1. La12In3Al (space group P4/mmm): r2SCAN cell volume per atom 32 Å3/atom
2. VCr7 (space group I4/mmm), at 4 GPa: HSE06 calculated bandgap energy 0.0 eV
3. Cu2HgSiSeTe3 (space group Cm): r2SCAN enthalpy of formation -0.2 eV atom⁻¹
4. In5GaAs3Sb3 (space group Pmm2), +1.5% biaxial strain in the (100) plane, other dimensions held: r2SCAN R(589 nm) 39.68 %, n at 589 nm 3.890, n at 193 nm 0.908, Im(ñ) at 193 nm 2.179
5. WS$_3$ (tungsten trisulfide) (space group Pbcn), P = 1.5 GPa: rev-vdW-DF2 electron band mass 0.35 m0
6. SrO$_4$ (strontium superoxide) (space group C2/c), sheared by +3.6% between the [100] and [010] axes: LAK calculated bandgap energy 0.0 eV
7. Ti$_2$Mo$_8$AlNi (space group P$\bar{1}$), P = 6 GPa: HISS average DOS within approximately ±0.4 eV of the Fermi level 0.643 states/eV per atom
8. Co$_4$PdPt (space group Cm), lattice fixed to that of Co$_4$PdNi: HSE06 magnetic moment 1.4 μB/atom